First-principles data

ωB97M-V//ωB97X-D3(BJ) predicts that the reaction of Sn(CH₃O)(CH₃)₃ with CH₃OH to form Sn(CH₃O)₂(CH₃)₂ and CH₄ in the gas phase has a κ_Eckart (highest TS, 100 °C) of 2.5, a κ_Eckart (highest TS, 200 °C) of 1.7, a κ_Eckart (highest TS, 300 °C) of 1.4 and a κ_Eckart (highest TS, 400 °C) of 1.3. ωB97M-V//ωB97X-D3(BJ) gives the gas-phase protolysis Al(CH3)2Cl + PH3 → Al(CH3)(PH2)Cl + CH4 a κ_Eckart (highest TS, 100 °C) of 3.9, a κ_Eckart (highest TS, 200 °C) of 2.2, a κ_Eckart (highest TS, 300 °C) of 1.7 and a κ_Eckart (highest TS, 400 °C) of 1.4. ωB97M-V//ωB97X-D3(BJ) predicts that the gas-phase silylation InF3 + Si2Cl6 → In(SiCl3)F2 + SiCl3F has a κ_Eckart (highest TS, 100 °C) of 1, a κ_Eckart (highest TS, 200 °C) of 1, a κ_Eckart (highest TS, 300 °C) of 1 and a κ_Eckart (highest TS, 400 °C) of 1. ωB97M-V//ωB97X-D3(BJ) predicts that the gas-phase silylation Ti(CH3)Cl3 + SiHCl3 → Ti(SiCl3)Cl3 + CH4 has a κ_Eckart (highest TS, 100 °C) of 2.1, a κ_Eckart (highest TS, 200 °C) of 1.5, a κ_Eckart (highest TS, 300 °C) of 1.3 and a κ_Eckart (highest TS, 400 °C) of 1.2.